Calculated properties

Q: What does DFT (PBEsol) give for the band of the O-H stretch of OH bonded to two Hf (the highest in wavenumber of 3 such; one mode per cell) on amorphous HfO2 with 6.7 OH per nm² (1.2 nm² cell) (remark: one small patch, and a learned potential made the glass)?
A: The mean length of the stretching bonds is 0.969 Å.

Q: What does DFT (PBEsol) give for the band of the antisymmetric Si-Cl stretch of Cl bonded to Si (one mode per cell) at the reacting site after the step Si-H* + Si(nPr)Cl3 → Si-Si(nPr)Cl2* + HCl on Si(100)-(2×1)-H phase with all dimers doubly occupied as H–Si–Si–H (lateral cell size 1.2 nm²) (remark: the product may have lower forms)?
A: The mean length of the stretching bonds is 2.075 Å.

Task: estimate the r2SCAN+rVV10 result for the band of the symmetric N-C stretch of CH3 bonded to N (mixed with the rock of CH3 bonded to N; one mode per cell) at the reacting site before the step NMe2* + H* → HNMe2 (earlier: HNMe2 dissociates at a bond to H) on bare Ru(0001) (1.0 nm² cell).
Answer: mean length of the stretching bonds 1.463 Å, Cartesian force constant between the bond's two atoms (along the bond) 18.4 eV/Å² and share of the named motion in the band 57 %

Q: What does rev-vdW-DF2 give for the band of the antisymmetric Al-N stretch of NH bonded to three Al (mixed with the skeletal bend at NH bonded to three Al; skeletal bend at Al bonded to four N; 9 modes per cell) on NH$_{2}$/H-terminated AlN(10$\bar{1}$0) (one NH$_{2}$ on each surface Al, one H on each surface N) (lateral cell size 0.9 nm²)?
A: The mean length of the stretching bonds is 1.895 Å.

Q: What does r2SCAN+rVV10 give for the band of the C-C stretch of CH bonded to two C (mixed with the bend of CH bonded to two C; the highest in wavenumber of 4 such; 2 modes per cell) at the reacting site after the step O-H* + SiPh(OMe)3 → O-SiPh(OMe)2* + MeOH on SiO$_{2}$(101) (α-cristobalite, 4.9 single silanols/nm²) (lateral cell size 1.6 nm²) (remark: the product may have lower forms)?
A: The mean length of the stretching bonds is 1.393 Å, the Cartesian force constant between the bond's two atoms (along the bond) is 32.0 eV/Å² and the share of the named motion in the band is 60 %.

Q: What does r2SCAN+rVV10 give for the band of the Si-F stretch of F bonded to Si (mixed with the motion of the slab's own bonds; 9 modes per cell) on β-Si3N4(0001) with 6.0 F and 6.0 NH per nm² (lateral cell size 1.5 nm²)?
A: The mean length of the stretching bonds is 1.596 Å, the Cartesian force constant between the bond's two atoms (along the bond) is 28.2 eV/Å² and the share of the named motion in the band is 75 %.

Q: What does rev-vdW-DF2 give for the band of the Si-H stretch of SiH2 bonded to Ge and Si (2 modes per cell) at the reacting site after the step Si2H6(g) → Si2H5* + H* (at two bonded surface atoms (bare Ge and bare Ge)) on otherwise H-covered Ge(110) (1.4 nm² cell) (remark: the product may have lower forms)?
A: The mean length of the stretching bonds is 1.503 Å.

Q: What does r2SCAN+rVV10 give for the band of the Hf-O stretch of O bonded to two Al and Hf (mixed with the skeletal bend at Al bonded to six O; Al-O stretch of O bonded to two Al and Hf; one mode per cell) at the reacting site after the step O-H* + HfI4 → O-HfI3* + HI on hydroxylated α-Al$_{2}$O$_{3}$(0001) (15.3 bridging OH/nm²) (lateral cell size 1.4 nm²) (remark: the product may have lower forms)?
A: The mean length of the stretching bonds is 1.951 Å, the Cartesian force constant between the bond's two atoms (along the bond) is 16.9 eV/Å² and the share of the named motion in the band is 38 %.

Task: estimate the r2SCAN+rVV10 result for the band of the O-H stretch of weakly hydrogen-bonded OH bonded to Ga (one mode per cell) on a-InGaZnO$_{4}$ surface at a coverage of 6.9 OH/nm² (lateral cell size 1.2 nm²) (remark: one small patch, and a learned potential made the glass).
Answer: mean length of the stretching bonds 0.969 Å, Cartesian force constant between the bond's two atoms (along the bond) 47.0 eV/Å² and hydrogen-bond length from H to O 2.22 Å

Q: What does r2SCAN+rVV10 give for the band of the N-H stretch of weakly hydrogen-bonded NH bonded to three Ga (6 modes per cell) on OH/H-terminated GaN(10$\bar{1}$0) (one OH on each surface Ga, one H on each surface N) (lateral cell size 1.0 nm²)?
A: The mean length of the stretching bonds is 1.027 Å, the Cartesian force constant between the bond's two atoms (along the bond) is 37.5 eV/Å² and the hydrogen-bond length from H to O is 2.25 Å.

Task: estimate the DFT (PBEsol) result for the band of the O-H stretch of weakly hydrogen-bonded OH bonded to Si (one mode per cell) at the reacting site after the step O-H* + SiMe3(NMe2) → O-SiMe3* + HNMe2 on 4H-SiC(0001) surface with each topmost Si atom terminated by one OH group (lateral cell size 1.0 nm²) (remark: an idealized termination; the product may have lower forms).
Answer: mean length of the stretching bonds 0.982 Å